First-principles data

According to PET-OMat-S (machine-learned potential), Sr<sub>2</sub>Cu<sub>2</sub>HfSe<sub>5</sub> (C2/m) has an E<sub>form</sub> of -1.25 eV atom⁻¹.
According to PBEsol, VTaS4 (P-1) has an E<sub>form</sub> of -0.94 eV atom⁻¹.
According to r2SCAN, MoCr<sub>4</sub>Ga (F-43m) has an E<sub>form</sub> of 0.22 eV atom⁻¹.
According to LDA, ZnLa5S8 (I-4) (remark: doubtful: it includes the strain energy of another functional's geometry) has an E<sub>form</sub> of -2.02 eV atom⁻¹.
At the PBEsol level, CuSn<sub>4</sub> (P3<sub>1</sub>21) shows an E<sub>form</sub> of 0.01 eV atom⁻¹.
According to r2SCAN, Sr<sub>2</sub>Sc<sub>2</sub>Se<sub>5</sub> (Ima2) has an E<sub>form</sub> of -2.05 eV atom⁻¹.
According to vdW-DF-cx, Re<sub>4</sub>Fe<sub>2</sub>PtNi<sub>3</sub> (P4mm) (remark: doubtful: it includes the strain energy of another functional's geometry) has an E<sub>form</sub> of 0.13 eV atom⁻¹.
According to SOGGA11, ZrWCSi (R3m) has an E<sub>form</sub> of -0.48 eV atom⁻¹.